First-principles data

According to DFT-HSE06, a vacant O site with NH introduced, near the interface of amorphous HfO₂ on amorphous InGa₃Zn₂O₈ (0.2 Å into the amorphous HfO2 from interface 1) (remark: one site in one model) has a net spin magnetic moment in charge state +1 of 1 Bohr magnetons and a peak single-atom spin from Hirshfeld population analysis, on N, in the +1 charge state of 0.70 Bohr magnetons.
According to DFT-HSE06, a Si dangling bond (backed by three Si, a centre of the Pb family) near the interface of SiO₂ on pseudomorphic Si₀.₇₅Ge₀.₂₅(110) with the in-plane lattice constant of Si (0.8 Å into the Si0.75Ge0.25 from interface 2) (remark: one site in one model) has a net spin magnetic moment in charge state +1 of 0.00 Bohr magnetons, a minimum bond length at the Si atom (Si–Si bond), charge state +1 of 2.309 angstrom and an IAO partial charge on Si (charge state +1) of 0.14 e.
According to DFT-HSE06, Re on W's site in free-standing monolayer WSe2 (2H) under 2% biaxial tension (remark: such sites, shapes and spins missed their lab check) has a net magnetic moment from spin at q = +1 of 0.0 Bohr magnetons, a minimum Re–Se distance for defect charge +1 of 2.51 angstrom, an atomic charge of Re by Bader partitioning, total charge +1 of 0.68 e, a net magnetic moment from spin at q = 0 of 1 Bohr magnetons, a minimum Re–Se distance for defect charge 0 of 2.48 angstrom and an atomic charge of Re by Bader partitioning, total charge 0 of 0.71 e.
According to DFT-HSE06, model 2 of the a-SiO₂/a-InGaZnO₄ interface with a nearby oxygen vacancy (3.0 Å into the amorphous SiO2 from interface 2, at a site bonded to 2 Si) (remark: one site in one model) has a net spin magnetic moment in charge state +2 of 0.00 Bohr magnetons and a nearest Si–Si spacing across the vacancy for q = +2 of 3.16 angstrom.
According to DFT-HSE06, intralayer S_i in freestanding 1L-MoS₂ (2H, biaxial strain ε = +4%) (remark: the same atoms are lower as another defect; such sites, shapes and spins missed their lab check) has a net magnetic moment from spin at q = +1 of 1 Bohr magnetons and a net magnetic moment from spin at q = 0 of 0.0 Bohr magnetons.
At the DFT-HSE06 level, substitutional O on the Se site in a freestanding puckered SnSe monolayer (remark: such sites, shapes and spins missed their lab check) shows a net magnetic moment from spin at q = +2 of 0.0 Bohr magnetons, a minimum O–Sn distance for defect charge +2 of 2.13 angstrom, an atomic charge of O by Bader partitioning, total charge +2 of -1.33 e, a net magnetic moment from spin at q = +1 of 1 Bohr magnetons, a minimum O–Sn distance for defect charge +1 of 2.10 angstrom and an atomic charge of O by Bader partitioning, total charge +1 of -1.33 e.
According to DFT-HSE06, an O vacancy near the interface of amorphous Al2O3 on amorphous In3GaZn2O8 (1.1 Å into the amorphous In3GaZn2O8 from interface 1, at a site bonded to 1 Ga + 1 In + 1 Zn) (remark: one site in one model) has a net spin magnetic moment in charge state +2 of 0.00 Bohr magnetons and a shortest distance between neighbouring atoms across the vacancy, Zn-In, charge state +2 of 3.51 angstrom.
According to DFT-HSE06, oxygen vacancy with incorporated hydrogen near the interface between amorphous HfO₂ and the amorphous In₃GaZn₂O₈ beneath it (0.1 Å into the amorphous HfO2 from interface 1) (remark: one site in one model; the passivant doesn't stay bonded at the defect) has a net spin magnetic moment in charge state +3 of 0.00 Bohr magnetons, a nearest-neighbor distance of the H atom, to O, charge state +3 of 0.962 angstrom and an IAO partial charge on H (charge state +3) of 0.38 e.
According to DFT-HSE06, Ag_W in free-standing monolayer 2H-WS₂ (remark: such sites, shapes and spins missed their lab check) has a net magnetic moment from spin at q = +1 of 0.0 Bohr magnetons, a minimum Ag–S distance for defect charge +1 of 2.47 angstrom, an atomic charge of Ag by Bader partitioning, total charge +1 of 0.40 e, a net magnetic moment from spin at q = 0 of 1 Bohr magnetons, a minimum Ag–S distance for defect charge 0 of 2.48 angstrom and an atomic charge of Ag by Bader partitioning, total charge 0 of 0.41 e.
At the DFT-HSE06 level, a-Al₂O₃/a-InGa₃Zn₂O₈ interface with a nearby oxygen vacancy (0.4 Å into the amorphous Al2O3 from interface 2, at a site bonded to 2 Al + 1 Ga + 1 In) (remark: one site in one model) shows a net spin magnetic moment in charge state +1 of 1 Bohr magnetons, a shortest distance between neighbouring atoms across the vacancy, Al-Ga, charge state +1 of 3.10 angstrom and a peak single-atom spin from Hirshfeld population analysis, on Al, in the +1 charge state of 0.26 Bohr magnetons.
According to DFT-HSE06, a Si dangling bond (backed by two Si and one Ge, a centre of the Pb family) near the interface of SiO₂ on pseudomorphic Si₀.₅Ge₀.₅(001) with the in-plane lattice constant of Si (0.9 Å into the Si0.5Ge0.5 from interface 1) (remark: one site in one model) has a net spin magnetic moment in charge state -1 of 0.00 Bohr magnetons, a minimum bond length at the Si atom (Si–Si bond), charge state -1 of 2.309 angstrom and an IAO partial charge on Si (charge state -1) of -0.28 e.
At the DFT-HSE06 level, near-interface V_N, Si₃N₄ on the polar faces of Al₀.₂₅Ga₀.₇₅N (5.8 Å into the Al0.25Ga0.75N from interface 2, the N face, (000-1), of Al0.25Ga0.75N against Si3N4, at a site bonded to 2 Al + 2 Ga) (remark: one site in one model) shows a net spin magnetic moment in charge state +1 of 0.00 Bohr magnetons and a nearest Ga–Ga spacing across the vacancy for q = +1 of 2.99 angstrom.
According to DFT-HSE06, a regular Si-Si bond near the interface of SiO2 on Si(110) (model 2) (1.9 Å into the Si from interface 2, at a site bonded to 1 O + 3 Si) (remark: one site in one model) has a net spin magnetic moment in charge state 0 of 0.00 Bohr magnetons and a nearest Si–Si spacing across the vacancy for q = 0 of 2.33 angstrom.
According to DFT-HSE06, In_Al defect near the interface between amorphous Al₂O₃ and the amorphous InGaZnO₄ beneath it (5.1 Å into the amorphous Al2O3 from interface 1, at a site bonded to 5 O) (remark: one site in one model) has a net spin magnetic moment in charge state 0 of 0.00 Bohr magnetons, a nearest-neighbor distance of the In atom, to O, charge state 0 of 2.007 angstrom and an IAO partial charge on In (charge state 0) of 1.30 e.
At the DFT-HSE06 level, a Si dangling bond (backed by two Si and one O) with added F near the interface of HfO2/nitrided SiO2 on Si(001) (0.4 Å into the Si from interface 1, the upper (001) face of Si against SiO2) (remark: one site in one model) shows a net spin magnetic moment in charge state 0 of 0.00 Bohr magnetons, a nearest-neighbor distance of the F atom, to Si, charge state 0 of 1.59 angstrom and an IAO partial charge on F (charge state 0) of -0.53 e.
According to DFT-HSE06, Cr_Te in free-standing monolayer 2H-MoTe₂ (remark: may be a broken-symmetry spin state; such sites, shapes and spins missed their lab check) has a net magnetic moment from spin at q = 0 of 4 Bohr magnetons and a net magnetic moment from spin at q = -1 of 3 Bohr magnetons.
At the DFT-HSE06 level, C_i near the SiO₂/4H-SiC interface on the polar c-plane faces (0.7 Å into the 4H-SiC from interface 2, the C face, (000-1), of 4H-SiC against SiO2, bonded to 1 C + 3 Si at charge +2, bonded to 1 C + 1 H + 2 Si at charge -2) (remark: one site in one model; the defect moves or rebonds away from this site; its depth differs with its charge) shows a net spin magnetic moment in charge state -2 of 0.00 Bohr magnetons, a nearest-neighbor distance of the C atom, to H, charge state -2 of 1.079 angstrom and an IAO partial charge on C (charge state -2) of -0.81 e.
According to DFT-HSE06, an O vacancy near the interface of amorphous Al2O3 on amorphous SiO2 (2.6 Å into the amorphous Al2O3 from interface 1, at a site bonded to 3 Al) (remark: one site in one model) has a net spin magnetic moment in charge state -2 of 0.00 Bohr magnetons and a nearest Al–Al spacing across the vacancy for q = -2 of 2.65 angstrom.
According to DFT-HSE06, OH on Se's site in free-standing monolayer GaSe (remark: such sites, shapes and spins missed their lab check) has a net magnetic moment from spin at q = +1 of 0.0 Bohr magnetons, a net magnetic moment from spin at q = 0 of 1 Bohr magnetons and a net magnetic moment from spin at q = -1 of 0.0 Bohr magnetons.
According to DFT-HSE06, an N dangling bond (backed by three Ga) with O in place of the N near the interface of SiO2 on the polar faces of GaN (1.1 Å into the GaN from interface 2, the N face, (000-1), of GaN against SiO2) (remark: one site in one model) has a net spin magnetic moment in charge state 0 of 0.00 Bohr magnetons, a nearest-neighbor distance of the O atom, to Ga, charge state 0 of 1.884 angstrom and an IAO partial charge on O (charge state 0) of -0.73 e.
According to DFT-HSE06, S-substitutional P in freestanding ML 1T-ZrS₂ (remark: such sites, shapes and spins missed their lab check) has a net magnetic moment from spin at q = 0 of 1 Bohr magnetons, a minimum P–Zr distance for defect charge 0 of 2.60 angstrom, an atomic charge of P by Bader partitioning, total charge 0 of -0.95 e, a net magnetic moment from spin at q = -1 of 0.0 Bohr magnetons, a minimum P–Zr distance for defect charge -1 of 2.52 angstrom and an atomic charge of P by Bader partitioning, total charge -1 of -1.24 e.
At the DFT-HSE06 level, Al adatom on freestanding monolayer 1T-PtSe₂ (remark: the same atoms are lower as another defect; such sites, shapes and spins missed their lab check) shows a net magnetic moment from spin at q = -1 of 0.0 Bohr magnetons, a minimum Al–Se distance for defect charge -1 of 2.32 angstrom, an Al height above the top atomic layer in charge state -1 of 0.24 angstrom and an atomic charge of Al by Bader partitioning, total charge -1 of 2.12 e.
At the rev-vdW-DF2 on r2SCAN+rVV10 geometries level, one NO molecule on free-standing pristine hexagonal bilayer SiO2 (at the transition state for passing through) shows a M_tot (spin) of 1 Bohr magnetons.
At the DFT-HSE06 level, a Si dangling bond (backed by three Si, a centre of the Pb family) near the interface of Si4O5N2 on Si(001) (0.9 Å into the Si from interface 1) (remark: one site in one model) shows a net spin magnetic moment in charge state -1 of 0.00 Bohr magnetons, a minimum bond length at the Si atom (Si–Si bond), charge state -1 of 2.302 angstrom and an IAO partial charge on Si (charge state -1) of -0.41 e.